the aqueous cleavage of the Si-C bond of Si(OSiH3)3-CH3 (a cluster model of a low-k organosilicate) by HF with H3O⁺, 3 further explicit waters, etchant at 1 mol/L, its parts already together, associative path
functional: B3LYP-D4/C-PCM
remark: this method missed its lab check
Gibbs free energy increase at 25 °C between the two points that define the ωB97M-V barrier: 197.5 kJ mol⁻¹

Pca2_1 HfO2 (001) slab in vacuum (6 cation layers), polar c direction, ε∥ = -3% (biaxial), both faces bare, their signs taken from the polarization as cut
functional: HSE06 on r²SCAN+rVV10 geometries
remark: not checked against measurements; the film left that phase as it relaxed, and what it became depends on the search; the k-mesh can miss a band edge
ionization potential of the positively poled surface: 8.50 eV
ionization potential of the negatively polarized surface: 8.52 eV
χ (P⁺ surface): 3.02 eV
χ (P⁻ surface): 3.03 eV
calculated electronic band gap (counting any surface states): 5.48 eV

amorphous In-Ga oxide (In:Ga = 1:1), O atom (bonded to 2 In and 1 Ga; 3.87 Å from the defect) at interstitial H (charge -1; as a hydroxyl; nearest metals In at 2.6 Å, In at 2.7 Å, Ga at 2.8 Å, In at 2.8 Å and In at 3.0 Å)
functional: LAK on r²SCAN geometries
remark: such values missed their lab check; a learned potential made the glass; the structure isn't a minimum in HSE06; metals trap two of the electrons, and in HSE06 such forms are almost never as stable as charge +1; includes a lasting rearrangement of the glass
¹⁷O quadrupolar coupling constant C_Q: 4.31 MHz

the aqueous cleavage of the Si-N bond of SiH(OH)2-NHSiH3 (a cluster model of silicon nitride) by H3PO4, 3 further explicit waters, etchant at 1 mol/L, associative path
functional: LC-ωPBE-D3(BJ)/SMD//B3LYP-D4
remark: this method missed its lab check
ΔG(separated reactants → reactant complex) at 25 °C: 26.4 kJ mol⁻¹
Gibbs free energy of the first transition state (Si-O bond formation and H transfer) relative to the separated reactants at 25 °C: 40.9 kJ mol⁻¹
G(adduct intermediate) − G(separated reactants) at 25 °C: 2.0 kJ mol⁻¹
G_rel(TS2) at 25 °C (Si–N bond rupture, isolated reactants = 0): 12.4 kJ mol⁻¹
G(product complex) − G(separated reactants) at 25 °C: -38.3 kJ mol⁻¹

Ir (Fm-3m), freestanding (110) thin film (t = 1.77 nm), 13-layer slab at 300 K, current in the [001] direction
functional: PBEsol on rescaled r²SCAN geometries
remark: not checked against measurements
Sharvin conductance per unit width with EF shifted by -0.2 eV: 28.7 G₀/nm
Sharvin conductance per unit width with EF shifted by -0.1 eV: 27.6 G₀/nm
Sharvin conductance per unit width with EF shifted by +0.1 eV: 29.2 G₀/nm
Sharvin conductance per unit width with EF shifted by +0.2 eV: 29.4 G₀/nm

4H-SiC (P6_3mc), H–N complex (H_i–N_i), most favourable atomic arrangement for each defect charge
functional: r2SCAN
remark: not checked against measurements
P_min (q = 0), lowest principal value of the elastic dipole tensor Pij (P > 0 for expansion): 9.4 eV
median of the three elastic dipole tensor eigenvalues for the defect with charge 0 (positive when the crystal tends to expand): 10.3 eV
largest principal value of the elastic dipole tensor in charge state 0 (positive for lattice expansion): 35.0 eV

amorphous InGaZnO4 cooled from the melt at 3 K/ps, In atom (bonded to 6 O; 2.78 Å from the defect) at interstitial H (charge +1; as a hydroxyl; nearest metals Zn at 2.3 Å, Ga at 2.4 Å, In at 2.5 Å, In at 2.8 Å and Zn at 3.0 Å)
functional: HSE06 on r²SCAN geometries
remark: such values missed their lab check, which had only other elements; a learned potential made the glass; includes a lasting rearrangement of the glass
¹¹⁵In NMR quadrupolar coupling parameter C_Q: 173 MHz

bare Ru(0001), F atom (in F5W; bonded to W) of the adsorbed product of the step WF6 → WF5* + F*, coverage 0.99 per nm²
functional: r²SCAN on r²SCAN+rVV10 geometries
remark: the product may have lower forms
ground-state q_Bader(F): -0.59 e
Q_Bader of F (final state, incl. core-hole charge): 0.03 e
change in adsorbate Bader electron population from the ground state to the core-hole state (overestimates electron transfer): 0.80

post-reaction complex in the gas-phase reaction of NH3 with SiF(OSiH3)3 to give HF and Si(NH2)(OSiH3)3, singlet; second reactant: a molecular model of a fluoride; surface modeled: silica
functional: PBE0-D3(BJ)//ωB97X-D3(BJ)
remark: not checked against measurements
enthalpy at 298 K with respect to the infinitely separated reactants: 33.7 kJ mol⁻¹

initially clean MgO(100) with 17.0 adsorbed HF molecules per nm², A = 1.41 nm² per surface cell
functional: r²SCAN+rVV10
remark: a rebuilt layer, which a real surface needn't reach
mean Bader charge before the modification, lifted surface Mg bonded to 3 F of the added atoms: 1.74 e
mean Bader charge on the modified surface, lifted Mg bonded to 3 added F: 1.79 e
mean d(Mg–O) of intact back bonds before modification (lifted surface Mg bearing 3 added F): 2.098 Å
average post-modification Mg–O bond distance over the unbroken backbonds of lifted surface Mg coordinated to 3 added F: 2.042 Å

MoOCl4 adsorbed on bare RuO2(110), coverage 0.85 per nm², intact
functional: r²SCAN+rVV10
remark: the slab's magnetism is unchecked; the slab's magnetism is probably much exaggerated; at best metastable, as a reacted form is lower in r2SCAN+rVV10
Bader charge on the adsorbate (net, positive for electron loss): -0.52 e
adsorbate-induced work function change: 0.60 eV
unsigned net spin moment of the adsorbate by Hirshfeld population analysis: 0.83 μ_B

gaseous AlH3(OH2), name: aquatrihydridoaluminium
functional: CCSD(T)//ωB97X-D3(BJ)
remark: not checked against measurements; the ion is at best metastable; a dipole-bound anion wouldn't show in this basis
adiabatic EA (anion relaxes to weakly associated fragments): 0.00 eV

metal-insulator-metal stack (amorphous HfO2, TaN(001) electrodes, O excess of 4.8 atoms/nm²), Hf atom (bonded to 7 O at 2.02 to 2.49 Å; 2.4 Å from the defect's centre; 3.0 Å into the amorphous HfO2 from the electrode's outer plane) at an O vacancy (2.0 Å into the amorphous HfO2 from the electrode's outer plane) in a stack
functional: LAK ΔSCF on r²SCAN geometries
remark: atoms' shifts narrowly missed their lab check; one small model of the interface; the stack has a lower, rebuilt form; includes a wider rearrangement of the stack; atoms move off their sites; a lower structure may be missing; a final state screened by an electron from the metal, up to 1 eV under the poorly screened one; the oxide's binding energies are probably too high
Hf 4f binding energy relative to gas-phase HfF4 (solid referenced to the Fermi level, gas to the vacuum level): -8.04 eV

dication [Ga(C6H5O2)(H2O)4]²⁺ in water, octahedral, singlet, ligand bound by 1 phenolic O and 1 phenolic OH, protonated at coordinated phenolic O; ligand, in any protonation state: catecholate
functional: ωB97M-V/SMD//B3LYP-D4 with 12 explicit outer waters
combined IAO charge of all outer-sphere H2O molecules: 0.74 e

zinc-blende Ge0.5Si0.5, Fe interstitial (Fe_i), ordered structure, neutral charge state, 2 unpaired electrons, defect concentration 1×10²⁰ cm⁻³
functional: r²SCAN + T-matrix and Boltzmann transport
remark: this method missed its lab check; leaves out scattering by the defect's spin or reorientation; the real, disordered material conducts heat much less well
lattice thermal conductivity κL at 200 K: 103 W/m-K
lattice thermal conductivity κL at 400 K: 58.5 W/m-K
lattice thermal conductivity κL at 600 K: 42.2 W/m-K

aqueous-phase hydrolysis of the Si-O linkage by H3O⁺ in the SiF3-OSi(OH)2F cluster representing SiO2, 3 added explicit waters, c(etchant) = 1 mol/L, along the associative path
functional: LC-ωPBE-D3(BJ)/SMD//B3LYP-D4
remark: this method missed its lab check; probably too high, as the hydronium must stay beside the bond
ΔG(separated reactants → reactant complex) at 25 °C: 34.5 kJ mol⁻¹
Gibbs free energy of the first transition state (Si-O bond formation and H transfer) relative to the separated reactants at 25 °C: 57.3 kJ mol⁻¹
ΔG of the first intermediate (adduct) vs. separated reactants at 25 °C: 40.3 kJ mol⁻¹
Gibbs free energy of TS2 (2 H transfers) relative to the separated reactants at 25 °C: 55.1 kJ mol⁻¹
Gibbs free energy of the second intermediate (adduct) relative to the separated reactants at 25 °C: 54.8 kJ mol⁻¹
Gibbs free energy of the third intermediate (adduct) relative to the separated reactants at 25 °C: 66.4 kJ mol⁻¹

zircon-type HfSiO4, Si monovacancy (V_Si), charge -3, spin 1/2, about Cs symmetry, nucleus: Si with 4 O at 1.62 to 1.63 Å, 3.73 Å from the atom with the most spin
functional: PBEsol on HSE06 geometries
remark: this charge is never the stable one
local spin population from Voronoi analysis: 0.011 electrons

gas-phase reaction Si2Cl6 + H2O → SiCl3(OH) + SiHCl3
functional: PBE0-D3(BJ)
remark: not checked against measurements; the barrier from the reactants' complex may be much higher
ΔH‡ (298 K), one step, relative to separated reactants: 141.6 kJ mol⁻¹
activation entropy at 298 K and 1 bar for a single step, relative to separated reactants: -137 J/(mol K)

(101) twin boundary of C54 TiSi2 with an interstitial C atom, areal solute density 1/0.80 nm⁻², indices referred to a cell with a < b < c
functional: RPBE
remark: not checked against measurements
ΔW_sep per solute atom (Rice-Wang), solute at the most stable site of either fracture surface, negative for embrittlement: -1.22 eV

process TiCl3(OSiH3)(g) + e⁻ → TiCl3(g) + SiH3O⁺(g, rearranged) + 2e⁻
functional: PBE0-D3(BJ)//ωB97X-D3(BJ)
remark: not checked against measurements
reaction threshold energy from thermochemistry at 0 K: 10.85 eV

rock salt-type AlN:Ca,Ti (25% Ca, 25% Ti, relative to all cations), σ = 0, single SQS configuration, Al24Ca12Ti12N48
functional: LDA
remark: not checked against measurements
a-axis lattice constant: 4.280 Å

the reaction cyclo[CH(CH2CH3)CH2CH2CH2CH2]* → cyclo[C(CH2CH3)CH2CH2CH2CH2]* + H* on Ni(111)
functional: rev-vdW-DF2
remark: this method missed its lab check
reaction barrier measured from the adsorbed reactant: 1.01 eV
ETS relative to the gas-phase reactant: 0.27 eV

NbF5⁺ + NbF5 + 2e⁻ product channel of electron collisions with (NbF5)2 in the gas phase
functional: B2GP-PLYP-D3(BJ)//ωB97X-D3(BJ)
remark: not checked against measurements
reaction threshold energy from thermochemistry at 0 K: 14.32 eV

gas-phase dissociative ionization e⁻ + TeH(SiMe3) → TeH⁺ + SiMe3 + 2 e⁻
functional: B2GP-PLYP-D3(BJ)//ωB97X-D3(BJ)
remark: not checked against measurements
reaction threshold energy from thermochemistry at 0 K: 11.91 eV

Sn-doped β-Ga2O3 (C2/m, 8.33% of Ga sites substituted, 3.2×10²¹ cm⁻³), periodic supercell, dopant charge state q = 0, site next to 6 O, undoped r2SCAN cell parameters, site point group m, SOC not included
functional: TASK on r²SCAN geometries
remark: not checked against measurements
rms electron–impurity matrix element times supercell volume at momentum transfer 0.87 Å⁻¹, 1.74 eV from the band edge: 78 eV Å³

reaction SbO2Br(g) + e⁻ → SbOBr⁻(g) + O(g)
functional: PBE0-D3(BJ)//ωB97X-D3(BJ)
remark: not checked against measurements
reaction threshold energy from thermochemistry at 0 K: 0.09 eV

H-covered Si(001)-2×1 with rebonded SB steps, reaction SiHCl3(g) + H* → SiHCl2* + HCl(g) (exchange with a surface group; the two bonds swap partners) at a surface Si atom that is rebonded to a step, 4.73 nm² cell
functional: ωB97M-V//r²SCAN+rVV10 with a CCSD(T) cluster correction
remark: not checked against measurements
pre-reaction adsorption energy, negative when bound: -0.43 eV
reaction energy from separated reactants to separated products: 0.45 eV
energy of the adsorbed products relative to the separated reactants, before desorption: 0.23 eV
product desorption energy: 0.22 eV

gaseous AlH(OSiMe3)⁺, singlet, rearranged, cation of: hydrido(trimethylsiloxo)aluminium
functional: ωB97X-D3(BJ)
ZPE correction: 3.350 eV

bare, unpassivated (100) TiN, surface N atom (bonded to 5 Ti, and to Si of the adsorbate; 0.2 Å above the adsorbate-free surface's top heavy atom) beside intact adsorbed SiH(NMe2)3, areal coverage of 0.86 per square nanometer
functional: r²SCAN on r²SCAN+rVV10 geometries
ground-state q_Bader(N): -2.02 e
Q_Bader of N (final state, incl. core-hole charge): -1.63 e

methylated amorphous SiO2 (a model of SiOCH), with 2.8 Si-CH3 and 1.4 OH per nm², reaction O-H* + SiH4 → O-SiH3* + H2, 1.45 nm² cell, gas at 10 Pa
functional: transition-state theory on rev-vdW-DF2//r²SCAN+rVV10
remark: this method missed its lab check on sticking probabilities; one patch of a glass that a learned potential made; the slab may have a lower form
log10 of the net turnover frequency in s⁻¹ at 150 °C, neglecting competing reactions: -14.0
log10 of the net turnover frequency in s⁻¹ at 250 °C, neglecting competing reactions: -10.9
log10 of the net turnover frequency in s⁻¹ at 350 °C, neglecting competing reactions: -8.8
log10 of the net turnover frequency in s⁻¹ at 450 °C, neglecting competing reactions: -7.3

amorphous In-Zn mixed oxide with a molar In-to-Zn ratio of 5:1, In atom (bonded to 6 O at 2.15 to 2.27 Å), undefected host, quenched structure no. 2
functional: LAK on r²SCAN geometries
remark: such values missed their lab check, which had only other elements; a learned potential made the glass
¹¹⁵In NMR quadrupolar coupling parameter C_Q: 141 MHz

Ti in the symmetric tilt Σ3(111)/[1-10] GB of fcc Al, Γ = 1/0.83 atoms/nm²
functional: RPBE
remark: only its sign in r2SCAN was checked against measurements; may depend on the cell's size
ΔW_sep per solute atom (Rice-Wang), solute at the most stable site of either fracture surface, negative for embrittlement: 0.19 eV